Calculated properties

[r²SCAN+rVV10] La4OTe4 [P-43m]: net moment = 0.00 μB per atom
[DFT (r2SCAN)] N16 Si11 Ti1 [P-4, tetragonal]: net moment = 0.00 μB per atom
[DFT (r2SCAN)] As1 Rh1 Se1 [P2₁3, cubic]: net moment = 0.00 μB per atom
[rev-vdW-DF2] rock-salt caesium chloride [Fm-3m, cubic]: net moment = 0.00 μB per atom
[DFT (r2SCAN)] K2 Mo1 O6 Zr1 [Fm-3m, cubic]: net moment = 0.00 μB per atom
[r²SCAN+D3] BeCH₄Br₂ [Ama2, orthorhombic]: net moment = 0.00 μB per atom
[DFT (r2SCAN)] H4 Li2 Mg1 [P4₁22, tetragonal]: net moment = 0.00 μB per atom
[r²SCAN+D4] Hf1 Te1 [P4/nmm, tetragonal]: net moment = 0.00 μB per atom
[r²SCAN+rVV10] Al2 Mg1 Se2 Te2 [R-3m, rhombohedral]: net moment = 0.00 μB per atom
[vdW-DF-cx] kyawthuite (bismuth antimonate): net moment = 0.00 μB per atom
[DFT (r2SCAN)] WP2 [Cmc21]: net moment = 0.00 μB per atom
[DFT (r2SCAN)] Al1 Mg1 Pd2 [Fm-3m, cubic]: net moment = 0.00 μB per atom